DFT results

Si–Si bond-breaking reaction between water and Si(GeH3)2(OH)-SiH3 (a cluster representing SiGe) under aqueous conditions, neat H₂O, direct path not via an adduct, 3 added explicit H₂O
functional: r²SCAN-D4/SMD//B3LYP-D4
remark: this method missed its lab check
Gibbs energy barrier at 25 °C (largest rise from the reactants or any minimum reached first): 102.7 kJ/mol
log10 of the Eyring rate per bond in s⁻¹ (25 °C, in pure water): -5.2